| Formula | Case | Method | Remark | log10 of the net rate per site in s⁻¹ at 150 °C, ignoring competing reactions | log10 of the net rate per site in s⁻¹ at 250 °C, ignoring competing reactions | log10 of the net rate per site in s⁻¹ at 350 °C, ignoring competing reactions | log10 of the net rate per site in s⁻¹ at 450 °C, ignoring competing reactions |
|---|---|---|---|---|---|---|---|
| methylated amorphous SiO2 (a model of SiOCH), with 2.8 Si-CH3 and 1.4 OH per nm² | reaction O-H* + AlHMe2 → O-AlMe2* + H2 (AlHMe2 = hydridodimethylaluminium), 1.45 nm² cell, gas at 10 Pa | transition-state theory on r2SCAN+rVV10 | this method missed its lab check on sticking probabilities; one patch of a glass that a learned potential made; the slab may have a lower form | 4.5 | 4.5 | 4.4 | 4.2 |